## c-In2O3, O vacancy, charge +1, spin 1/2, about C1 symmetry, nucleus: In with 5 O at 2.07 to 2.20 Å, 3.56 Å from the atom with the most spin
HSE06 hybrid DFT results
remark: probably depends on the cell's size
quadrupole coupling eQVzz/h of ¹¹⁵In: -105 MHz
field-gradient asymmetry η: 0.83
net spin on the atom (in its Voronoi cell): 0.060 electrons
net s spin on the atom (in its PAW sphere): 0.018 electrons
net p spin on the atom (in its PAW sphere): 0.004 electrons
net d spin on the atom (in its PAW sphere): 0.001 electrons

## InGaZnO4 (space group P2/m), Hf–vacancy complex (Hf_{In}–V_{In}), Ga and Zn ordered in rows, charge -1, spin 1/2, on the In site with 6 O at a mean 2.19 Å and the In site with 6 O at a mean 2.19 Å, about C1 symmetry, nucleus: In with 6 O at 2.14 to 2.22 Å, 5.07 Å from the atom with the most spin
HSE06 hybrid DFT results
remark: the sign means little, as η is near 1
quadrupole coupling eQVzz/h of ¹¹⁵In: 157 MHz
field-gradient asymmetry η: 0.94